TiRuCu in I4mm, No. 107 was studied in r2SCAN-L, where its ΔH$_{f}$ equals -0.26 eV/atom.
bismuth orthoarsenate in Pbcn, No. 60 was studied in DFT (PBEsol), where its conduction-band effective mass equals 0.69 m_e.
SnPbSeTe in P6$_{3}$mc, No. 186 was studied in BEEF-vdW, where its atomic volume equals 42.9 Å³ per atom.
Within r2SCAN meta-GGA, Ga$_{3}$AsBi$_{2}$ in Cmc2$_{1}$, No. 36 is found to have a ΔH$_{f}$ of -0.12 eV/atom.
Within r2SCAN meta-GGA, Cd$_{3}$ZnTe$_{4}$ in Pmm2, No. 25 is found to have an atomic volume of 33.5 Å³ per atom.
Within DFT (PBEsol), HfNb$_{2}$TiN$_{2}$ in Pm, No. 6 is found to have a ΔH$_{f}$ of -1.23 eV/atom.
Within r2SCAN meta-GGA, LaHgSi in I41md is found to have a ΔH$_{f}$ of -0.61 eV/atom.
Within rVV10, TlNbOBr4 in C2 is found to have an atomic volume of 27.5 Å³ per atom.